{"formula": "S at a subsurface interstitial site of Mo(110)", "case": "1.8 S nm⁻², minimum-energy site for 2.15 Å ≤ depth ≤ 4.3 Å", "xc": "r2SCAN+rVV10 on rescaled rev-vdW-DF2 geometries", "remark": "the same calculation in rev-vdW-DF2 missed its lab check on pure metals; metastable, as a structure with a displaced host atom lies over 1 eV lower", "E_abs(S) relative to gas-phase H2S minus H2 (negative = energetically favorable) [eV]": 4.32, "energy relative to the adsorbed state S* [eV]": 7.56}
{"formula": "S at a subsurface interstitial site of Rh(111)", "case": "S areal density 1.8 nm⁻², energetically preferred site in the top 2.15 Å of the solid", "xc": "rev-vdW-DF2", "remark": "this method missed its lab check on pure metals; a host atom moved far off its site", "E_abs(S) relative to gas-phase H2S minus H2 (negative = energetically favorable) [eV]": 0.03, "energy relative to the adsorbed state S* [eV]": 2.46}
{"formula": "subsurface interstitial H under the Al-terminated γ-TiAl(110) surface", "case": "indices of the four-atom cell, 1.5 H atoms/nm², most stable site 2.15 to 4.3 Å deep", "xc": "RPBE on rescaled rev-vdW-DF2 geometries", "remark": "the same calculation in rev-vdW-DF2 missed its lab check on pure metals", "E_abs = E(host + H) − E(host) − ½ E(H2, gas) [eV]": 0.40, "energy relative to the adsorbed state H* [eV]": 0.78}
{"formula": "subsurface interstitial C under the Ir(111) surface", "case": "1.7 C atoms/nm², most stable site 2.15 to 4.3 Å deep", "xc": "RPBE on rescaled rev-vdW-DF2 geometries", "remark": "the same calculation in rev-vdW-DF2 missed its lab check on pure metals", "absorption energy (C referenced to gas-phase CH4 − 2 H2, negative = exothermic) [eV]": 3.78, "energy relative to the adsorbed state C* [eV]": 2.04}
{"formula": "interstitial B atom beneath the CoSi2(111) surface with Si termination", "case": "2.0 B nm⁻², minimum-energy site for 2.58 Å ≤ depth ≤ 5.16 Å", "xc": "rev-vdW-DF2", "remark": "this method missed its lab check on pure metals; the thin clean slab is slightly more stable with its upper planes slid", "formation energy of absorbed B from gas-phase BH3 with 3/2 H2(g) as by-product (negative means exothermic) [eV]": 0.97, "energy relative to the adsorbed state B* [eV]": 1.02}
{"formula": "subsurface interstitial C under the Si-terminated IrSi(011) surface", "case": "axes b < a < c, 1.3 C atoms/nm², most stable site up to 2.15 Å deep", "xc": "r2SCAN+rVV10 on rescaled rev-vdW-DF2 geometries", "remark": "the same calculation in rev-vdW-DF2 missed its lab check on pure metals; a whole plane shifted sideways, so it may depend on the slab's size", "absorption energy (C referenced to gas-phase CH4 − 2 H2, negative = exothermic) [eV]": 3.69, "energy relative to the adsorbed state C* [eV]": 0.80}
{"formula": "H at a subsurface interstitial site of Ru(10-10)", "case": "1.4 H nm⁻², minimum-energy site for 2.15 Å ≤ depth ≤ 4.3 Å", "xc": "RPBE on rescaled rev-vdW-DF2 geometries", "remark": "the same calculation in rev-vdW-DF2 missed its lab check on pure metals", "E_abs = E(host + H) − E(host) − ½ E(H2, gas) [eV]": 0.47, "energy relative to the adsorbed state H* [eV]": 0.90}